* GaSiCN in P3m1, no. 156: WC calculated band gap 2.76 eV
* MgCaAuAg in F-43m, no. 216: HSE06 calculated band gap 0.00 eV
* VSi2 in Cmcm, on the lattice of TiSi2: HSEsol calculated band gap 0.00 eV [experiment: unstrained VSi2 (P6222): band gap 0 eV (a metal, no gap)]
* LaPdZnPb2 in I-4m2, no. 119: HSE06 calculated band gap 0.00 eV
* YNiAg in Cmcm, on the lattice of YPtAg: HSE06 calculated band gap 0.00 eV
* MgHg3S2Se2 in Fmm2: B3PW91 calculated band gap 1.28 eV
* potassium peroxide (KO) in P63/mmc, no. 194: HSE06 calculated band gap 4.24 eV
* silver tantalate (AgTaO3) in C2/m, no. 12, +0.8% biaxial strain in the (010) plane: HSE06 calculated band gap 3.23 eV
* Sn2As2STe4 in P-3m1, no. 164: r²SCAN+rVV10 calculated band gap 0.37 eV
* Mg3Hg3Se4Te2 in P3m1, no. 156: HSE12 calculated band gap 0.65 eV
* chalcopyrite CuBSe2: HSE06 calculated band gap 2.38 eV
* Cd2Zr3O8 in C2/m, no. 12, -2.4% uniaxial strain along [001], other dimensions held: HSE06 calculated band gap 4.98 eV